We ran harmonic transition-state theory on rev-vdW-DF2 on the reaction Mo(CH2CHCH2)Cp(CO)2* + H* → MoCp(CO)2* + CH3CHCH2* on Mo(110) (remark: this method missed its lab check on barriers; only an estimate, as no saddle converged) and found that its log10 k_fwd (s⁻¹ per site, unit coverages) at 200 °C is -3.2, its log10 k_fwd (s⁻¹ per site, unit coverages) at 300 °C is -0.1, its log10 k_fwd (s⁻¹ per site, unit coverages) at 400 °C is 2.1 and its log₁₀(k_−1/s⁻¹), reverse step, per site with θ = 1 for each reacting adsorbate, T = 300 °C is -5.9.

When the reaction Al(CH3CH(CH2)CH3)* + H* → Al* + CH3CH(CH3)CH3* on Al-terminated RuAl(100) is calculated with harmonic transition-state theory on rev-vdW-DF2 (remark: this method missed its lab check on barriers; a lower minimum lies just before the saddle), the log10 k_fwd (s⁻¹ per site, unit coverages) at 200 °C is -0.9, the log10 k_fwd (s⁻¹ per site, unit coverages) at 300 °C is 1.6 and the log10 k_fwd (s⁻¹ per site, unit coverages) at 400 °C is 3.4.

We ran harmonic transition-state theory on rev-vdW-DF2 on Al(CH3)Cl(a) → AlCl(a) + CH3(a) on the ruthenium (0001) surface (remark: this method missed its lab check on barriers; no saddle was found on the path) and found that its log10(k_f/s⁻¹) at 200 °C is 10.3, its log10(k_f/s⁻¹) at 300 °C is 10.8, its log10(k_f/s⁻¹) at 400 °C is 11.2 and its log₁₀(k_−1/s⁻¹), reverse step, per site with θ = 1 for each reacting adsorbate, T = 300 °C is 8.3.

We ran harmonic transition-state theory on RPBE//rev-vdW-DF2 on the dissociation step Mo(CO)4(ad) → Mo(CO)3(ad) + CO(ad) on β-Mo2N(001) with mixed Mo/N termination (remark: a bond is so stretched that an adsorbate may be little more than its pieces; a ligand is bound by another atom than usual; the saddle has no imaginary mode on a rigid slab) and found that its log10(k_f/s⁻¹) at 200 °C is 8.2, its log10(k_f/s⁻¹) at 300 °C is 9.0 and its log10(k_f/s⁻¹) at 400 °C is 9.5.

We ran harmonic transition-state theory on optB88-vdW//rev-vdW-DF2 on the reaction TiF* → Ti* + F* on Si/Ti-terminated C54-TiSi2(131) (axes a < b < c) (remark: the same calculation in rev-vdW-DF2 missed its lab check on barriers) and found that its log10(k_f/s⁻¹) at 200 °C is 0.2, its log10(k_f/s⁻¹) at 300 °C is 2.4, its log10(k_f/s⁻¹) at 400 °C is 4.0 and its log₁₀(k_−1/s⁻¹), reverse step, per site with θ = 1 for each reacting adsorbate, T = 300 °C is 6.8.

We ran harmonic transition-state theory on r2SCAN+rVV10//rev-vdW-DF2 on the reaction Si3H8* + Cl* → SiH3SiH2SiH2* + HCl* on Ni/Si-terminated NiSi(010) (axes b < a < c) (remark: the same calculation in rev-vdW-DF2 missed its lab check on barriers; an adsorbate has partly split) and found that its log10 k_fwd (s⁻¹ per site, unit coverages) at 200 °C is -0.7, its log10 k_fwd (s⁻¹ per site, unit coverages) at 300 °C is 1.5 and its log10 k_fwd (s⁻¹ per site, unit coverages) at 400 °C is 3.1.

When the WOF4 + B → WOF3 + BF reaction with all species adsorbed on W(110) is calculated with harmonic transition-state theory on optB88-vdW//rev-vdW-DF2 (remark: the same calculation in rev-vdW-DF2 missed its lab check on barriers), the log10 k_fwd (s⁻¹ per site, unit coverages) at 200 °C is 5.5, the log10 k_fwd (s⁻¹ per site, unit coverages) at 300 °C is 6.8, the log10 k_fwd (s⁻¹ per site, unit coverages) at 400 °C is 7.8 and the log₁₀(k_−1/s⁻¹), reverse step, per site with θ = 1 for each reacting adsorbate, T = 300 °C is -4.0.

We ran harmonic transition-state theory on rev-vdW-DF2 on CHNH2_ads → CHNH_ads + H_ads on silicon-terminated NiSi2(111) (remark: this method missed its lab check on barriers) and found that its log10(k_f/s⁻¹) at 200 °C is 6.7, its log10(k_f/s⁻¹) at 300 °C is 7.7, its log10(k_f/s⁻¹) at 400 °C is 8.5 and its log₁₀(k_−1/s⁻¹), reverse step, per site with θ = 1 for each reacting adsorbate, T = 300 °C is 6.9.

When the reaction Ta(CH3)3(NH2)Cl2* + H* → Ta(CH3)2(NH2)Cl2* + CH4* on N-terminated ε-TaN(10-11) is calculated with harmonic transition-state theory on optB88-vdW//rev-vdW-DF2 (remark: the same calculation in rev-vdW-DF2 missed its lab check on barriers; a bond is so stretched that an adsorbate may be little more than its pieces; a pose with a barely broken bond is lower; the barrier may be far too high, as the path may not begin at the reactant's lowest pose; the path may not begin at the reactant's pose), the log10 k_fwd (s⁻¹ per site, unit coverages) at 200 °C is -2.3, the log10 k_fwd (s⁻¹ per site, unit coverages) at 300 °C is 0.5 and the log10 k_fwd (s⁻¹ per site, unit coverages) at 400 °C is 2.5.

We ran harmonic transition-state theory on RPBE//rev-vdW-DF2 on the reaction chd* → cyclo[CH2CHCHCHCHCH]* + H* on Si-terminated TiSi(210) (axes b < c < a) (chd: 1,3-cyclohexadiene) (remark: the reactant is unbound in this method, so this means little) and found that its log10(k_f/s⁻¹) at 200 °C is 5.9, its log10(k_f/s⁻¹) at 300 °C is 7.0 and its log10(k_f/s⁻¹) at 400 °C is 7.9.

When SiHI3_ads → SiI3_ads + H_ads on silicon-terminated TaSi2(10-12) is calculated with harmonic transition-state theory on RPBE//rev-vdW-DF2 (remark: the reactant is unbound in this method, so this means little), the log10(k_f/s⁻¹) at 200 °C is 9.4, the log10(k_f/s⁻¹) at 300 °C is 10.0 and the log10(k_f/s⁻¹) at 400 °C is 10.4.

We ran harmonic transition-state theory on RPBE//rev-vdW-DF2 on the reaction Rh(Cp)* + O* → Rh(cyclo[CCHCHCHCH])* + OH* on Rh(111) and found that its log10 k_fwd (s⁻¹ per site, unit coverages) at 200 °C is -5.8, its log10 k_fwd (s⁻¹ per site, unit coverages) at 300 °C is -2.6, its log10 k_fwd (s⁻¹ per site, unit coverages) at 400 °C is -0.3 and its log₁₀(k_−1/s⁻¹), reverse step, per site with θ = 1 for each reacting adsorbate, T = 300 °C is 6.1.